Calculated properties

[HISS] an O vacancy with added S near the interface of amorphous HfO2 on amorphous In2O3, 0.6 Å into the amorphous In2O3 from interface 1 (remark: one site in one model; shallow levels aren't counted; the passivant doesn't stay bonded at the defect; includes a wider rearrangement of the stack): equilibrium charge state for EF = E_VBM of a-In₂O₃ = 4 e, charge state of lowest formation energy at the conduction band minimum of amorphous In₂O₃ = 0.00 e